Calculated properties

Ni3CuAl4 intermetallic [Im-3m], substitutional cadmium on the aluminum site, 1 in every 16 substituted by optPBE-vdW -> N(E) within ~0.4 eV of E_F 0.377 states/eV per atom
ZnIn7 [Fm-3m], Mg substituting for Zn, 1 in 4 by r2SCAN meta-GGA -> a-axis lattice constant 9.273 Å, mean distance between the dopant and its 12 nearest neighbours 3.309 Å, atomic volume change ΔΩ/Ω_0 0.581 %
Zn3Mo2O9 (zinc molybdenum oxide) [P2_1/m], substitutional bismuth on the zinc site (site 2 of 3), 1 in every 6 substituted by SOGGA11-X (remark: doubtful: differences from other cells or methods may come from unequal k-meshes, smearings or other settings) -> maximum local spin moment 0.442 μB
Rh2CuSi [Fm-3m] by SG4 -> N(E) within ~0.4 eV of E_F 0.469 states/eV per atom
Co4 Ga4 Hf4 Ir3 Rh1 [P-43m] by DFT (PBEsol) -> D_calc 13.75 g/cc, ⟨d_NN⟩ 2.650 Å, a-axis lattice constant 6.130 Å, mean separation ⟨d⟩ between rhodium and its 8 closest neighbors 2.645 Å, mean separation ⟨d⟩ between iridium and its 8 closest neighbors 2.658 Å
Sb1 Sc2 Se1 [P-6m2], (11-20) surface plane, 3.9-Å-thick slab by DFT-LDA (remark: doubtful: it includes the strain energy of another functional's geometry) -> specific surface energy 0.78 J/m2
Ir1 La4 S1 Se2 [P2/m], neutral sulfur-on-selenium antisite defect (site 2 of 2), 32-atom simulation cell by r2SCAN meta-GGA -> N(E) within ~0.4 eV of E_F 0.651 states/eV per atom
PdAu9Ag2 intermetallic [P4/mmm], neutral palladium-on-silver antisite defect, 24-atom supercell, elemental reference states by PET-OMat-S (machine-learned potential) -> defect formation energy -0.17 eV
Sc2TiGa9 [P4/mmm], Al substituting for Ga (site 4 of 4), 1 in 18 by HSE06 hybrid DFT -> N(E) within ~0.4 eV of E_F 0.328 states/eV per atom
TiV4Cr intermetallic [C2/m] by DFT (PBEsol) -> N(E) within ~0.2 eV of E_F 1.616 states/eV per atom, shear modulus (VRH average) 27.79 GPa, VRH Young's modulus 79.38 GPa, Poisson's ratio (Voigt–Reuss–Hill average) 0.428, longitudinal wave speed c_L in a polycrystal 5.896 km/s, polycrystalline shear wave velocity 2.086 km/s
Cu3Sn intermetallic [P6_3/mmc], substitutional antimony on the copper site, 1 in every 18 substituted by vdW-DF-cx (remark: doubtful: it includes the strain energy of another functional's geometry) -> substitution energy 1.71 eV
Be1 Ge1 Te4 Tl2 [I-42m], (001) surface plane, 9.8-Å-thick slab by PET-OMat-S (machine-learned potential) -> specific surface energy 0.39 J/m2